First-principles data

1. triclinic Ni₂FeGeO₆ (space group No. 1): HSE ε∞ 5.88, RI 2.42, linear birefringence 0.314, sub-bandgap reflectance 0.173, optical polarizability 14.2 Å³ per formula unit
2. rhombohedral ZrP₂Se₆ (space group No. 146), conduction electrons: HSE06+SOC 600 K Seebeck coefficient when doped to 1e+18 carriers per cubic centimeter -728 μV/K, 600 K Seebeck coefficient when doped to 1e+19 carriers per cubic centimeter -530 μV/K, 600 K Seebeck coefficient when doped to 1e+20 carriers per cubic centimeter -332 μV/K, 600 K Seebeck coefficient when doped to 1e+21 carriers per cubic centimeter -140 μV/K